Computed values

PBEsol run on Ga2CO (space group R-3m) finished: crystallographic density Dx = 6.810 g cm⁻³, mean distance to the closest neighbouring atom = 2.132 Å, lattice parameter along the a axis = 3.080 Å, lattice constant c = 14.91 Å, mean Ga-site bond distance (CN = 6) = 2.172 Å
PBE+D3(BJ) run on CuScO2 (space group P4/mmm) finished: crystallographic density Dx = 5.599 g cm⁻³, mean distance to the closest neighbouring atom = 2.038 Å, lattice parameter along the a axis = 3.846 Å, lattice constant c = 2.818 Å, mean Sc-site bond distance (CN = 4) = 2.384 Å